Simulation summary

- GaN with 16.7% cation-site Sc doping in the layered-hexagonal (h-BN-type) phase, layers held planar, no applied stress, one SQS realization with cell contents Ga40Sc8N48: DFT (PBEsol) (remark: not checked against measurements) E − E_wz 315.3 meV per formula unit
- bare W(110) following hydrogen adsorption, 4.7 × 10¹⁴ cm⁻² H added, reaction 1/2 H2(g) → H(surface), 0.85 nm^2 surface supercell: r²SCAN+rVV10 (remark: this method missed its lab check) avg. reaction energy, zero to current coverage -0.87 eV, ΔE_r averaged over the coverage interval starting at 3.5 nm⁻² and ending at this coverage -0.84 eV
- amorphous InGaZnO_x (In/Ga/Zn molar ratio 3/1/2), O atom (bonded to 1 In, 1 Ga and 2 Zn; 2.71 Å from the defect) at an O vacancy holding one H (charge +1; as H on metal; the missing O was bonded to 3 In; nearest metals In at 2.1 Å, In at 2.2 Å, In at 2.6 Å, Zn at 3.3 Å and Zn at 3.5 Å): r2SCAN meta-GGA (remark: not checked against measurements; a learned potential made the glass; without the cell's charged background, about 0.2 eV higher per unit of positive charge; with the core hole its sign may differ) ΔE_B(O 1s, initial state) with respect to the pristine-film O average 0.66 eV, initial-state contribution to the O 1s binding energy shift, referenced to the same atom with no defect present 0.01 eV
- amorphous InGaZnO4 generated with a cooling rate of 270 K/ps, O atom (bonded to 1 In and 2 Ga; 3.39 Å from the defect) at interstitial H (charge -1; as a hydroxyl; nearest metals Zn at 2.1 Å, Ga at 2.3 Å, Ga at 2.5 Å, In at 2.9 Å and In at 3.2 Å): r2SCAN meta-GGA (remark: not checked against measurements; a learned potential made the glass; metals trap two of the electrons, and in HSE06 such forms are almost never as stable as charge +1; includes a lasting rearrangement of the glass; without the cell's charged background, about 0.2 eV higher per unit of positive charge; with the core hole its sign may differ) ΔE_B(O 1s, initial state) with respect to the pristine-film O average 0.47 eV, initial-state contribution to the O 1s binding energy shift, referenced to the same atom with no defect present -0.24 eV